DFT results

We ran harmonic transition-state theory on optB88-vdW//rev-vdW-DF2 on the surface reaction C2H5(ads) + O(ads) → CH3CH(ads) + OH(ads) on Rh(100) (remark: the same calculation in rev-vdW-DF2 missed its lab check on barriers) and found that its log10 of the forward rate constant in site⁻¹ s⁻¹ at 200 °C and unit coverages is 4.0, its log10 of the forward rate constant in site⁻¹ s⁻¹ at 300 °C and unit coverages is 5.4, its log10 of the forward rate constant in site⁻¹ s⁻¹ at 400 °C and unit coverages is 6.4 and its log10 kb (s⁻¹ per site, unit coverages) at 300 °C is 3.3.
When the reaction Ru(C2H5)Cp(CO)2* → Ru(CH3CH)Cp(CO)2* + H* on Ru(10-15) precovered with 1.8 (Cp) per nm² (1.69 nm² cell) is calculated with harmonic transition-state theory on rev-vdW-DF2 (remark: this method missed its lab check on clean surfaces' barriers; the barrier may be far too high, as the path may not begin at the reactant's lowest pose; may be too fast, as any rise to the separated fragments isn't counted), the lg(k_fwd/s⁻¹) at 200 °C is 9.7, the lg(k_fwd/s⁻¹) at 300 °C is 10.1, the lg(k_fwd/s⁻¹) at 400 °C is 10.5 and the log10 γ (reaction probability per gas-phase collision with the surface, no blocking by the layer, 300 °C) is 0.0.
When cyclo[C(CH3)CCCHCH(O)]* → cyclo[C(CH2)CCCHCH(O)]* + H* on Ir(100) is calculated with harmonic transition-state theory on RPBE//rev-vdW-DF2, the lg(k_fwd/s⁻¹) at 200 °C is 5.0, the lg(k_fwd/s⁻¹) at 300 °C is 6.4, the lg(k_fwd/s⁻¹) at 400 °C is 7.4 and the log10 kb (s⁻¹ per site, unit coverages) at 300 °C is 5.8.
When the reaction CuI* + H* → Cu* + HI* on Al/Cu-terminated η2-CuAl(001) (axes b < c < a) is calculated with harmonic transition-state theory on rev-vdW-DF2 (remark: this method missed its lab check on barriers; no saddle, and the path may rise further), the log10 of the forward rate constant in site⁻¹ s⁻¹ at 200 °C and unit coverages is -8.7, the log10 of the forward rate constant in site⁻¹ s⁻¹ at 300 °C and unit coverages is -4.9, the log10 of the forward rate constant in site⁻¹ s⁻¹ at 400 °C and unit coverages is -2.3 and the log10 kb (s⁻¹ per site, unit coverages) at 300 °C is 12.1.
We ran harmonic transition-state theory on rev-vdW-DF2 on Al(acac)(CH3)2(ads) → Al(acac)(CH3)(ads) + CH3(ads) on Mo(321) (acac: acetylacetonate) (remark: this method missed its lab check on barriers) and found that its lg(k_fwd/s⁻¹) at 200 °C is 12.2, its lg(k_fwd/s⁻¹) at 300 °C is 12.5, its lg(k_fwd/s⁻¹) at 400 °C is 12.7 and its log10 kb (s⁻¹ per site, unit coverages) at 300 °C is 8.2.
We ran harmonic transition-state theory on rev-vdW-DF2 on the reaction Hf(N(CH3)2)2Cp(NH)* → Hf(N(CH3)2)Cp(NH)* + N(CH3)2* on Hf/N-terminated HfN(100) (remark: this method missed its lab check on barriers) and found that its lg(k_fwd/s⁻¹) at 200 °C is 8.7, its lg(k_fwd/s⁻¹) at 300 °C is 9.5, its lg(k_fwd/s⁻¹) at 400 °C is 10.1 and its log10 kb (s⁻¹ per site, unit coverages) at 300 °C is 4.6.
We ran harmonic transition-state theory on r2SCAN+rVV10//rev-vdW-DF2 on the reaction Ru(tmm)(CO)3* → Ru(CO)3* + tmm* on Al-terminated RuAl(100) precovered with 3.1 CH3CH(CH2)CH3 per nm² (1.61 nm² cell, tmm: trimethylenemethane) (remark: the same calculation in rev-vdW-DF2 missed its lab check on clean surfaces' barriers; only an estimate, as no saddle converged; may be too fast, as any rise to the separated fragments isn't counted) and found that its lg(k_fwd/s⁻¹) at 200 °C is -20.3, its lg(k_fwd/s⁻¹) at 300 °C is -14.5, its lg(k_fwd/s⁻¹) at 400 °C is -10.5 and its log10 γ (reaction probability per gas-phase collision with the surface, no blocking by the layer, 300 °C) is -23.5.
We ran harmonic transition-state theory on RPBE//rev-vdW-DF2 on H elimination from adsorbed cyclo[C(CH2CH3)CH2CH2CH2CH2] to adsorbed cyclo[C(CH2CH3)CH2CH2CH2CH] plus adsorbed H on the Al-terminated Ni2Al3(10-11) surface and found that its lg(k_fwd/s⁻¹) at 200 °C is 3.5, its lg(k_fwd/s⁻¹) at 300 °C is 5.2, its lg(k_fwd/s⁻¹) at 400 °C is 6.5 and its log10 kb (s⁻¹ per site, unit coverages) at 300 °C is 2.0.
When the reaction Al(C2H5)3F* → Al(C2H5)3* + F* on Al-terminated D023-ZrAl3(110) is calculated with harmonic transition-state theory on RPBE//rev-vdW-DF2 (remark: further bonds break past the saddle), the lg(k_fwd/s⁻¹) at 200 °C is 4.1, the lg(k_fwd/s⁻¹) at 300 °C is 5.7, the lg(k_fwd/s⁻¹) at 400 °C is 6.9 and the log10 kb (s⁻¹ per site, unit coverages) at 300 °C is 9.7.
We ran harmonic transition-state theory on RPBE//rev-vdW-DF2 on the reaction Ni(iPr-dad)2* → Ni(CH3CH(CH3)NCHCHNC(CH3)CH3)(iPr-dad)* + H* on Ni/Si-terminated NiSi(111) precovered with 7.8 Ni per nm² (1.54 nm² cell, iPr-dad: 1,4-diisopropyl-1,4-diazabutadiene) (remark: the barrier may be too high, as the path starts above the reactants' lowest state; may be too fast, as any rise to the separated fragments isn't counted) and found that its lg(k_fwd/s⁻¹) at 200 °C is 2.1, its lg(k_fwd/s⁻¹) at 300 °C is 4.0, its lg(k_fwd/s⁻¹) at 400 °C is 5.4 and its log10 of the fraction of gas-phase collisions with the surface that lead to reaction at 300 °C is -14.4.